Computed values

hybrid DFT (HSE06) run on BaBiAuSe3 [P21/m] finished: calculated band gap = 1.23 eV
DFT (r2SCAN) run on Y8Al3Ge9 [C2/m] finished: calculated band gap = 0.00 eV
DFT (r2SCAN) run on Al4Sr7Ge9 [Fmm2, orthorhombic] finished: calculated band gap = 0.00 eV
hybrid DFT (HSE06) run on BaSr3N2H2 [Cm] finished: calculated band gap = 2.47 eV
hybrid DFT (HSE06) run on Tl2TeBr [Cmcm] finished: calculated band gap = 0.00 eV
hybrid DFT (HSE06) run on ZnP3 [Pmmn, orthorhombic] finished: calculated band gap = 0.00 eV
r2SCAN+rVV10 run on La3CBi [Pnma] finished: calculated band gap = 0.00 eV
hybrid DFT (HSE06) run on ScCeNaCl6 [C2/c, monoclinic] finished: calculated band gap = 1.39 eV
hybrid DFT (HSE06) run on borcarite Ca4Mg[B4O6(OH)6](CO3)2 finished: calculated band gap = 6.74 eV
r2SCAN+U run on Cu2Co3MnO8 [P4332] finished: calculated band gap = 0.00 eV
hybrid DFT (HSE06) run on TiLi2OS2 [P21/c, monoclinic] finished: calculated band gap = 3.33 eV
hybrid DFT (HSE06) run on InTlO3 [R-3, rhombohedral] finished: calculated band gap = 1.23 eV
hybrid DFT (HSE06) run on RhNiScSi2 [I-4m2, tetragonal] finished: calculated band gap = 0.00 eV
hybrid DFT (HSE06) run on U6Pd4Cs2S17 [P4/mnc, tetragonal] finished: calculated band gap = 1.70 eV
hybrid DFT (HSE06) run on CuNaSe3 [C2/c, monoclinic] finished: calculated band gap = 0.00 eV
hybrid DFT (HSE06) run on Mn2PbTlCl8 [P-3, trigonal] finished: calculated band gap = 0.60 eV